First-principles data

* substitution of H2O in [ScF(H2O)5]²⁺ by F⁻ to give [ScF2(H2O)4]⁺ in water: r²SCAN-D4/SMD//B3LYP-D4 with no outer waters (remark: the same calculation in ωB97M-V/SMD missed its lab check; the method's mean absolute error on like measurements is 8.8 log units) log₁₀ K_bind (25 °C) 23.2
* elementary step BH2N(CH3)2* + * → N(CH3)2* + BH2* on Mo(111): r²SCAN+rVV10//rev-vdW-DF2 (remark: not checked against measurements) reaction energy E_rxn, non-interacting separate adsorbates -0.42 eV
* TiN(100) (clean surface), C atom (bonded to H, 2 C and Ru; one of 5 alike) of intact adsorbed (benzene)(1,3-cyclohexadiene)ruthenium, at a coverage of 0.86/nm²: PBEsol ΔSCF on r²SCAN+rVV10 geometries (remark: not checked against measurements; partly dissociated, with a bond stretched by over 18%) core-level C 1s binding-energy shift (relative to C bonded to H, 2 C and Ru in gaseous Ru(C6H6)(chd), 1.43, 1.52 and 2.16 Å from its heavy neighbours, after adding the adsorbate-free surface's work function) -1.87 eV
* extra H atom at an interstitial site near the amorphous HfO2/amorphous In3GaZn2O8 interface, in a-HfO2 0.1 Å from interface 2, bound to 1 O at charge +1, to 1 Hf + 1 In at charge -1, Fermi energy at the a-In3GaZn2O8 valence-band edge, against the isolated H2 molecule: DFT-r2SCAN (remark: one site in one model; not checked against measurements) formation energy, charge state +1 -1.92 eV, formation energy, charge state 0 2.40 eV
* amorphous TiO2 with 4.1 OH per nm², reaction Ru(tmm)(CO)3 → Ru(tmm)(CO)2* + CO (Ru(tmm)(CO)3 = tricarbonyl(trimethylenemethane)ruthenium) at a full inhibitor layer of acetylacetone (enol) (bound by Hacac + OH* → C5H7O2* + H2O; 2.0 per nm²), 1.46 nm² cell, gas at 10 Pa: transition-state theory on HSE06-D3(BJ)//r²SCAN+rVV10 (remark: not checked against measurements; an unconfirmed saddle; one patch of a glass that a learned potential made; with estimated vibrations) log10 of the net turnover frequency in s⁻¹ at 150 °C, neglecting competing reactions -15.6, log10 of the net turnover frequency in s⁻¹ at 250 °C, neglecting competing reactions -12.8, log10 of the net turnover frequency in s⁻¹ at 350 °C, neglecting competing reactions -10.8
* Hf0.5Zr0.5O2 in the monoclinic P21/c phase, lattice-matched to the polar phase's (001) plane under -3% biaxial strain, own minimum-energy orientation, cation disorder from a single Hf16Zr16O64 SQS: HSE06 on r²SCAN+rVV10 geometries (remark: not checked against measurements) theoretical energy band gap 5.5 eV
* amorphous indium gallium zinc oxide with an atomic ratio of In:Ga:Zn = 5:1:3, O atom (neighbours Zn at 1.96 Å (which has 4 O), Zn at 2.09 Å (5 O), In at 2.16 Å (6 O), In at 2.18 Å (6 O)), sample 1, generated by quenching, no defect introduced, smeared by 1 eV, energy axis anchored to the peak position measured for ZnO: r²SCAN with a full core hole (remark: such values missed their lab check; a learned potential made the glass) photon energy at which the O K-edge absorption cross section first reaches 0.25 Mb 531.96 eV, centroid energy of the O K-edge absorption spectrum between 528 and 548 eV 538.29 eV, O K-edge XAS peak position (1st of 2 peaks) 533.7 eV, energy position of oxygen K-edge XANES peak 2 of 2 538.3 eV
* CoAl (Pm-3m, no. 221), boron trapped by the aluminum vacancy, 8 Co and 6 Al around B, counting Al vacancy formation relative to pure Al, B chemical potential set by its α-rhombohedral phase: RPBE on rescaled r²SCAN geometries (remark: not checked against measurements; run without spin, though r2SCAN would give the crystal moments) E_sol (no ZPE) 2.04 eV
* dissociative electron attachment to gas-phase RuOCl3 yielding RuOCl2⁻ + Cl: CCSD(T)//ωB97X-D3(BJ) (remark: not checked against measurements; some of this molecule's thresholds have a large triples correction) thermochemical onset at 0 K -0.76 eV
* an interstitial O2 molecule in amorphous In-Ga-Zn oxide (In:Ga:Zn = 1:3:2), charge -2, as a peroxide ion, with O bonded to Ga at 2.01 Å, In at 2.25 Å, and O bonded to In at 2.14 Å, Zn at 2.31 Å, In at 2.59 Å: DFT-r2SCAN (remark: a learned potential made the glass) O–O bond length 1.479 Å, harmonic frequency of the defect's highest localized mode with the host clamped 872 1/cm, Bader charge averaged over those O atoms -0.72 e
* clean W(110), reaction HfCp(OMe)3 → C8H13HfO3* + H* (by C-H scission; HfCp(OMe)3 = (cyclopentadienyl)trimethoxohafnium) at a full inhibitor layer of acetic acid (bound by AcOH → C2H3O2* + ½ H2; 7.4 per nm²), less one molecule per cell,, 10 Pa gas pressure, 1.48 nm² cell: transition-state theory on r²SCAN+rVV10 (remark: not checked against measurements; other bonds change too; with estimated vibrations) log10 k_r (reverse reaction, k_r in s⁻¹) at 250 °C -3.5
* the aqueous cleavage of the Si-C bond of Si(OH)3-CH2SiH3 (a cluster model of SiC or SiCO) by acid hydrolysis with H3O⁺, 6 further explicit waters, etchant at 1 mol/L, direct path with no adduct: ωB97M-V/C-PCM//B3LYP-D4 (remark: this method missed its lab check; probably too high, as the hydronium must stay beside the bond) G(reactant complex) − G(separated reactants) at 25 °C 21.5 kJ/mol, free energy ΔG at 25 °C of the first activated complex, for transfer of H, taking the separated reactants as zero 155.8 kJ/mol, Gibbs free energy of the intermediate (bond intact) relative to the separated reactants at 25 °C 140.1 kJ/mol, Gibbs energy of the second transition state relative to the separated reactants (Si-O forms and Si-C breaks, 25 °C) 138.4 kJ/mol, free energy of the product complex with respect to the isolated reactants at 25 °C -43.6 kJ/mol